According to HSEsol, Cs16LiAg7Nd8Br48 (space group Fm-3m) has a mean atomic volume of 36.0 Å³ per atom. According to DFT (r2SCAN), Li2ZnGeO4 (space group Pc) has a mean atomic volume of 10.8 Å³ per atom.